## Y3Rh3Zn (space group Cmcm)
r²SCAN results
mean Bader charge (Y): 1.61 e
mean Bader charge (Rh): -1.58 e
mean Bader charge (Zn): -0.10 e